Computed values

Calculations on YSc2In3N6 (P3m1) with DSH yield a calculated minimum direct energy gap of 2.758 eV.
Calculations on thortveitite (Sc2Si2O7) (12 GPa) with DD-RSH-CAM yield a calculated minimum direct energy gap of 8.885 eV.